Calculated properties

With HSE06+D3, we obtain for orthorhombic ZnMg$_2$Rb$_3$As$_3$ (Cmcm) a formation enthalpy of -0.59 eV/atom.